baddeleyite (ZrO<sub>2</sub>), germanium-vacancy pair (GeZr–VO), charge -1, spin 1/2, on the O site with 3 Zr at a mean 2.09 Å, about C1 symmetry, nucleus: Zr with 6 O at 2.03 to 2.19 Å, 3.5 Å from the atom with the most spin by PBEsol on HSE06 geometries (remark: the isotropic part is numerically unsure by about 3 MHz; the isotropic part lacks core polarization) => isotropic ⁹¹Zr hyperfine coupling a -28.0 MHz
HfZrO4 in Pc, Ta on Hf's site next to interstitial H, polar orthorhombic phase, Hf and Zr in alternate (001) planes, charge -1, spin 1/2, about C1 symmetry, nucleus: Zr with 7 O at 2.03 to 2.27 Å, 3.42 Å from the atom with the most spin by r2SCAN on HSE06 geometries (remark: hardly checked against measurements for such a metal; the isotropic part is numerically unsure by about 3 MHz; the isotropic part lacks core polarization; in a test radical the isotropic part was over 25% off the all-electron value) => isotropic ⁹¹Zr hyperfine coupling a -7.52 MHz